formula; case; method; shortest B-Rh distance from the solute [Å]; Q_Bader(B solute) [e]; Voronoi cell volume of the B solute [Å^3]
B at the Σ9 (221)[1-10] symmetric tilt grain boundary in fcc Rh; most stable site, one solute atom per 0.87 nm²; DFT-r2SCAN; 2.09; 0.17; 10.0